Simulation summary

With PBE, we obtain for CHfNW (space group P3m1, no. 156) a D(E) averaged from about 0.4 eV below to about 0.4 eV above EF of 0.372 states/eV per atom.
With PBEsol, we obtain for substitutional Zr on the Hf site (3-fold site) in C5Hf8 (space group R-3m, no. 166) (12.5% Zr) a D(E) averaged from about 0.4 eV below to about 0.4 eV above EF of 0.419 states/eV per atom.
Calculations on substitutional Au on the Co site in Al2CoIr (space group P4/mmm, no. 123) (25% Au) with PBE yield a D(E) averaged from about 0.4 eV below to about 0.4 eV above EF of 0.353 states/eV per atom, a spin polarisation in the vicinity of the Fermi level of 9.85 %, a net spin magnetization integrated over the cell of 1.837 Bohr magnetons and a largest single-site spin moment (m_max) of 0.643 Bohr magnetons.
With PBEsol, we obtain for Zn substituting for Al (site 4 of 5) in WMoAl10 (space group P312) (1 in 30) a D(E) averaged from about 0.4 eV below to about 0.4 eV above EF of 0.199 states/eV per atom.
Calculations on substitutional In on the Ge site in GeSi7 (space group R3, no. 146) (1 in 4) with LDA yield a D(E) averaged from about 0.4 eV below to about 0.4 eV above EF of 0.154 states/eV per atom.
Calculations on substitutional Al on the Si site (site 3 of 4) in HfSi4Ti (space group Amm2, no. 38) (25% Al) with r2SCAN yield a D(E) averaged from about 0.4 eV below to about 0.4 eV above EF of 0.291 states/eV per atom.
Calculations on Ge2PbSi (space group P-4m2, no. 115) with PBE yield a D(E) averaged from about 0.4 eV below to about 0.4 eV above EF of 0.097 states/eV per atom.
Calculations on substitutional Ti on the vanadium site in Cu3Au-type Pt3V (12.5% Ti) with PBEsol yield a D(E) averaged from about 0.4 eV below to about 0.4 eV above EF of 0.982 states/eV per atom, a spin polarisation in the vicinity of the Fermi level of 65.79 %, a net spin magnetization integrated over the cell of 9.032 Bohr magnetons and a largest single-site spin moment (m_max) of 1.417 Bohr magnetons.
With PBE, we obtain for anti-NiAs-type NNb a D(E) averaged from about 0.4 eV below to about 0.4 eV above EF of 0.209 states/eV per atom.
Calculations on substitutional Ga on the Mo site in MoO4Ta (space group P-6m2, no. 187) (1 in 4) with PBEsol (remark: doubtful) yield a D(E) averaged from about 0.4 eV below to about 0.4 eV above EF of 0.472 states/eV per atom.
With PBE, we obtain for MoN2W (space group P-6m2, no. 187) a D(E) averaged from about 0.4 eV below to about 0.4 eV above EF of 0.561 states/eV per atom.
With PBE, we obtain for Ge6Ni7Zr4 (space group Im-3m, no. 229) a D(E) averaged from about 0.4 eV below to about 0.4 eV above EF of 0.780 states/eV per atom.
Calculations on a 2D sheet of HfS2Se2Sn with PBEsol yield a D(E) averaged from about 0.4 eV below to about 0.4 eV above EF of 0.259 states/eV per atom.
With PBEsol, we obtain for substitutional Cl on the C site (next to 5 Ta) in C4NbTa3 (space group P-6m2, no. 187) (1 in 16) a D(E) averaged from about 0.4 eV below to about 0.4 eV above EF of 0.384 states/eV per atom.
Calculations on ClP15Th6Y2 (space group Cm, no. 8) with PBEsol (remark: doubtful: the average over energy may be far from the value at the Fermi level itself, and can even change the other way) yield a D(E) averaged from about 0.4 eV below to about 0.4 eV above EF of 0.183 states/eV per atom.
Calculations on C4Si3Ta (space group P3m1, no. 156) with PBEsol yield a D(E) averaged from about 0.4 eV below to about 0.4 eV above EF of 0.229 states/eV per atom.